Computed values

Formula  Space group  System  Theory  Remark  Result
α-Al₂O₃  R3̄c  chromium dopant on an aluminum site (CrAl), charge 0, spin 3/2, about C3 symmetry, nucleus: Al with 6 O at 1.85 to 1.98 Å, 3.53 Å from the atom with the most spin, mean of 3 alike  PBEsol on HSE06 geometries  the isotropic part lacks core polarization  a_iso(²⁷Al) 3.47 MHz; ²⁷Al dipolar hyperfine coupling b (A∥ = a_iso + 2b) 0.63 MHz
an extra Fe atom in amorphous SiO2  -  charge 0, mean over cells' lowest sites  DD-PBE0 on r2SCAN geometries  not checked against measurements; a learned potential made the glass  solution energy (atomic Fe reference) -0.63 eV
AlTi  P4/mmm  suspended 0.95 nm diameter [001]-oriented nanowire, indices of the four-atom cell, 18 atoms per repeat, as Al9Ti9  PBEsol on rescaled r2SCAN geometries  -  N(EF) 0.990 states/(eV atom)
aqueous cleavage of the Si-O bond of Si(OH)2-O in the ring Si(OH)2O(Si(OH)2O) (a cluster model of strained SiO2) by acid hydrolysis with H3O⁺  -  3 extra explicit H2O, [etchant] = 1 M, associative pathway  r2SCAN-D4/SMD//B3LYP-D4  this method missed its lab check; the change with temperature is unreliable; the vibrations don't confirm a saddle; probably too high, as the hydronium must stay beside the bond  log₁₀(k_TST/s⁻¹) per bond (80 °C, [etchant] = 1 M) 5.0; log₁₀(k_TST/s⁻¹) per bond (160 °C, [etchant] = 1 M) 4.6
the Si-terminated fluorite CoSi2(111) / 8.2 C atoms per nm² / Si-terminated fluorite CoSi2(111) junction  -  listed from the bottom up, close-packed rows parallel, the two leads aligned  r2SCAN + Landauer transport  this method missed its lab check on sharp joins of pure metals; an idealized interface  area-normalized resistance 1.02 fΩ m²; mean electron reflection probability 45.7 %; G/A (Landauer) 0.4495 ×10¹⁵ S/m²
CH₂C on the (211) surface of rhodium  -  -  rev-vdW-DF2  this method missed its lab check  formation energy ΔEf with respect to gaseous CH₄ and H₂ 1.44 eV
amorphous SiO₂ with a surface OH concentration of 4.1 × 10¹⁴ cm⁻²  -  etch step (*O)2SiCl2 + HCl(g) + H2O(g) → (*O)SiCl3 + *OH + H2O(g) (HCl breaking the Si-O back bond, with H2O as the proton's relay; once the site has reacted with 1 HCl), attack on the 1.61 Å bond of the Si with pre-reaction bonds to O (1.60, 1.61 Å) and Cl (2.02, 2.04 Å), in a cell of 1.45 nm²  transition-state theory on r2SCAN+rVV10  this method missed its lab check on barriers; one patch of a glass that a learned potential made; one site of one small amorphous model; the products lie above the transition state; the surface is metastable, as it has a lower form  log10 k (k in s⁻¹, reaction from the adsorbed state, 25 °C) -5.6; log10 k (k in s⁻¹, reaction from the adsorbed state, 250 °C) 1.8; log10 k (k in s⁻¹, reaction from the adsorbed state, 600 °C) 5.7
the reaction H2* → 2 H* on Si-terminated tetragonal MoSi2(112) precovered with 9.7 H per nm²  -  1.24 nm² cell  harmonic transition-state theory on rev-vdW-DF2  this method missed its lab check on clean surfaces' barriers; the surface itself rearranges; the barrier may be too high, as the path starts above the reactants' lowest state; the layer rearranges into a higher form than its reference, and a lower one may exist; DFT didn't follow the whole path  log10(k_rev/s⁻¹) at 300 °C, per site at unit coverages 2.2
otherwise clean Si(001)-2×1, with its top layer of Ge  -  reaction C(CH3)3* → H* + CH2C(CH3)2(g) (β-hydride elimination; the group's β H atom goes to a surface Ge atom that is two bonds from its site) at the two atoms of one dimer (Ge-C(CH3)3 and Ge-H), 2.36 nm² cell  transition-state theory on r2SCAN+rVV10  not checked against measurements; a spin crossing wasn't calculated; a state with two lone dangling bonds may have a lower, spin-polarized form  log10 of the rate coefficient for crossing the barrier, in s⁻¹, at 400 °C 0.1; log10 of the rate coefficient for crossing the barrier, in s⁻¹, at 600 °C 3.2; log10 of the rate coefficient for crossing the barrier, in s⁻¹, at 800 °C 5.1; log10 of the rate coefficient for crossing the barrier, in s⁻¹, at 1000 °C 6.4
Hf substituting for Al at the 180° domain wall on (112̄0) in wurtzite AlN  -  armchair inversion domain wall, charge state q = +1, areal defect density 1/(107 Å²), flat-wall motion  r2SCAN+rVV10  not checked against measurements; uncorrected for its images' field, which can attract the wall  barrier to the wall stepping through the defect in the more favorable direction 1.778 eV; activation energy of the single wall step that crosses the defect, taken in the harder direction 1.779 eV; overall activation energy for the domain wall to cross the defect, easier direction 2.072 eV; highest overall energy barrier for domain-wall motion past the defect in the harder direction 2.072 eV
heavily doped GaAs (F-43m) with 3.12% substitution of Ga by Zn ([Zn] = 6.9×10²⁰ cm⁻³)  -  neutral dopants on a regular lattice, r2SCAN cell of the dopant-free crystal, SOC off  r²SCAN  the same calculation in HSE06 missed its lab check  calculated ΔEg on doping (host-like band edges) -0.014 eV
TlLi₃  Fm3̄m  after r2SCAN structural relaxation  PBEsol + Boltzmann transport with a constant mean free path  the same calculation in r2SCAN missed its lab check  apparent carrier concentration from the magnitude of the mean Hall coefficient at 295 K 10.0 ×10²² cm⁻³; carrier Hall mobility normalised to a mean free path of 1 nm at 295 K 0.602 cm²/Vs
Ca/Ti co-doped rocksalt GaN with 4.17% Ca and 4.17% Ti on the cation sites  -  zero pressure, one Ga₄₄Ca₂Ti₂N₄₈ SQS  r²SCAN  the same calculation in r2SCAN+rVV10 missed its lab check  relative energy with respect to the wurtzite phase 809.7 meV per formula unit
bare Ru(0001) slab  -  Cl atom (bonded to 3 Ru of the surface) of reacted SiMe2Cl2 (split into C2H6ClSi (on Ru) and Cl (on Ru)), coverage 0.99 × 10¹⁴ cm⁻²  r2SCAN on r2SCAN+rVV10 geometries  other products may be lower  ground-state QTAIM charge of Cl -0.48 e; final-state Bader charge of Cl, including the core-hole charge -0.03 e; increase in the adsorbate's Bader electron population with the core hole (an overestimate of the charge transfer) 0.61
vacuum-separated HfO₂ (111) slab containing 5 cation planes and constructed from the non-centrosymmetric orthorhombic structure (space group Pca2_1)  -  polar c axis, coverage of 3 HCl per 45 Å² on each face  r2SCAN on r2SCAN+rVV10 geometries  not checked against measurements  total energy of the corresponding bulk phase relative to the bulk m-phase (P21/c) 61.7 meV per cation
TiO₂:Mg (rutile, 1 Mg_Ti + 1 V_O in 8 f.u.)  -  most stable candidate in the search, +2% biaxially strained (110) layer with P1 symmetry  DD-PBE0 on r2SCAN+rVV10 geometries  not checked against measurements; for one orientation of the dopants  calculated band gap 3.7 eV